At the HSE level, $\mathrm{C_{O}}$-$\mathrm{Mg_{Hf}}$ in monoclinic hafnium oxide (P2$_{1}$/c) (charge -1, spin 1/2, on the O site with 3 Hf at a mean 2.08 Å, about C1 symmetry, nucleus: Hf with 7 O at 2.03 to 2.23 Å, 3.08 Å from the atom with the most spin) (remark: this charge is never the stable one; the isotropic part lacks core polarization) shows a Hf-177 isotropic HFCC of 33.0 MHz and a dipolar ¹⁷⁷Hf hyperfine coupling constant T (A∥ = a$_{iso}$ + 2T) of 1.87 MHz.